A Pd_{C} center in C (Fd-3m, #227) (charge -2, spin 1, about C3v symmetry, nucleus: C with 3 C at 1.47 to 1.49 Å and 1 Pd at 1.88 Å, 1.88 Å from the atom with the most spin, mean of 3 alike) was studied in r2SCAN on HSE06 geometries, where its net spin on the atom (in its Voronoi cell) equals 0.260 electrons.